Simulation summary

According to optB88-vdW, TiIrPtCo in Pmmm has a density of states within about 0.2 eV of the Fermi level of 0.667 states/eV per atom and a mean Fermi velocity of 3.858 10⁵ m/s.
At the LDA level, rutile VO2 (-1% axial strain in the [110] direction) shows a density of states within about 0.2 eV of the Fermi level of 0.615 states/eV per atom, a spin polarisation near the Fermi level of 61.98 % and a largest spin moment on one atom of 0.762 μB.
According to r2SCAN, CaLaPtCu in Amm2, orthorhombic has a density of states within about 0.2 eV of the Fermi level of 0.681 states/eV per atom and a mean Fermi velocity of 3.842 10⁵ m/s.
According to HSE06, Li3Ga in Fm-3m, cubic has a density of states within about 0.2 eV of the Fermi level of 0.341 states/eV per atom and a mean Fermi velocity of 9.467 10⁵ m/s.
According to PBEsol, Ti2VB6 in P6/mmm, hexagonal has a density of states within about 0.2 eV of the Fermi level of 0.262 states/eV per atom, a shear modulus (Hill average) of 263.1 GPa, a Young's modulus (Hill average) of 598.9 GPa, an elastic constant C11 of 683.1 GPa, an elastic constant C12 of 88.16 GPa and an elastic constant C13 of 124.0 GPa.
At the WC level, NbAu3 in P6_3/mmc, hexagonal shows a density of states within about 0.2 eV of the Fermi level of 0.963 states/eV per atom.
According to WC, LiSrZnF6 in P312 has a density of states within about 0.2 eV of the Fermi level of 1.058 states/eV per atom.
According to r2SCAN, Cd4SSe2Te in R3m, rhombohedral has a density of states within about 0.2 eV of the Fermi level of 0.134 states/eV per atom.
According to GAM, CaAuSi in P4/nmm has a density of states within about 0.2 eV of the Fermi level of 0.527 states/eV per atom.
According to AM05, Hf3ZrCN2 in I4mm, tetragonal has a density of states within about 0.2 eV of the Fermi level of 0.482 states/eV per atom.
At the PBEsol level, Hf2NiSi2 in Immm, orthorhombic (cell parameters taken from Hf2PdSi2) shows a density of states within about 0.2 eV of the Fermi level of 0.712 states/eV per atom.
At the r²SCAN+D3(BJ) level, 1T-TaSe2 (+2% axial strain in the [1-100] direction) shows a density of states within about 0.2 eV of the Fermi level of 0.541 states/eV per atom, a mean Fermi velocity of 5.082 10⁵ m/s, an energy relative to the unstrained cell of 3.611 meV/atom and a uniaxial stress, positive in tension of 2.474 GPa.